At the r2SCAN+rVV10 with HSE06 band edges level, the tetragonal PbTiO3(100)/rhombohedral Sr3V2O8(0001) heterojunction shows a valence-band edge of the film above that of the substrate of 1.53 eV and a conduction-band edge of the film above that of the substrate of -0.847 eV.
According to r2SCAN+rVV10 with HSE06 band edges, the rhombohedral RbTbSe2(0001)/tetragonal Ba2ZrS4(001) heterojunction (remark: 4f levels left out) has a valence-band edge of the film above that of the substrate of 1.51 eV and a conduction-band edge of the film above that of the substrate of 2.69 eV.
At the r2SCAN+rVV10 with HSE06 band edges level, the cubic ZrOS(110)/orthorhombic LaInO3(100) heterojunction shows a valence-band edge of the film above that of the substrate of 1.13 eV and a conduction-band edge of the film above that of the substrate of 0.264 eV.
According to r2SCAN+rVV10 with HSE06 band edges, the rhombohedral RbSmSe2(10-14)/orthorhombic Si2N2O(010) heterojunction (remark: 4f levels left out) has a valence-band edge of the film above that of the substrate of 0.932 eV and a conduction-band edge of the film above that of the substrate of -3.21 eV.
According to r2SCAN+rVV10 with HSE06 band edges, the orthorhombic InS(010)/tetragonal BaTiO3(210) heterojunction has a valence-band edge of the film above that of the substrate of 0.813 eV and a conduction-band edge of the film above that of the substrate of -0.584 eV.
At the r2SCAN+rVV10 with HSE06 band edges level, the tetragonal CuInS2(101)/orthorhombic YCuS2(100) heterojunction shows a valence-band edge of the film above that of the substrate of 0.645 eV and a conduction-band edge of the film above that of the substrate of -0.818 eV.
According to r2SCAN+rVV10 with HSE06 band edges, the SiO2(110) (I-42d)/tetragonal Sm2O2Te(101) heterojunction (remark: 4f levels left out) has a valence-band edge of the film above that of the substrate of -4.24 eV and a conduction-band edge of the film above that of the substrate of 1.56 eV.
According to r2SCAN+rVV10 with HSE06 band edges, the cubic BaS(100)/trigonal CaMg2N2(0001) heterojunction has a valence-band edge of the film above that of the substrate of -1.61 eV and a conduction-band edge of the film above that of the substrate of -1.85 eV.